spinel CdAl₂O₄ was studied in PBE, where its ρ equals 5.025 g/cm3, its mean nearest-neighbour distance equals 1.986 Å, its cell parameter a equals 8.476 Å and its average distance between Al and its 6 nearest neighbours equals 1.961 Å. the hafnium niobium carbide HfNb₂C₃ (C2/m, monoclinic) was studied in PET-OMAD-S (machine-learned potential) (remark: without LO-TO splitting), where its highest optical phonon frequency at Γ equals 675 cm-1. SiGe₂N₄ (0 1 0) (P2₁/m, monoclinic) (6.0 Å film) was studied in PBEsol, where its surface energy σ equals 2.3 J/m2. Within SevenNet-0 (machine-learned potential), intermetallic Th₃FePt₂Pb₃ (P6̄, hexagonal) is found to have an E_f of -0.5 eV atom⁻¹. Within PW91, Vac(O)× (site 3 of 6) in magnesium zinc oxide MgZn₅O₆ (Cm, monoclinic) (36-atom cell, from the pure elements) (remark: doubtful: it includes the strain energy of another functional's geometry) is found to have a defect formation enthalpy ΔHf of 4.1 eV. Vac(Nb)× (site 2 of 2) in hafnium tantalum niobium nitride HfTaNb₂N₄ (P3m1, trigonal) (32-atom cell, from the pure elements) was studied in PBEsol, where its defect formation enthalpy ΔHf equals 3.0 eV. Within SCAN, Ge(Al) (site 3 of 6) in ordered AlP₀.₅As₀.₅ (P3m1, trigonal) (1 in 24) (remark: doubtful: the moment doesn't fit the electron count, so bands are partly filled on this k-mesh) is found to have a total spin magnetic moment of the cell of 0.556 μ_B and a maximum spin magnetic moment on a single atom of 0.072 μ_B. Within PBEsol, a neutral Mo interstitial in Mo4S3Te5 (Pm) (24-atom cell, from the pure elements) (remark: doubtful: it includes the strain energy of another functional's geometry) is found to have a defect formation enthalpy ΔHf of 3.1 eV.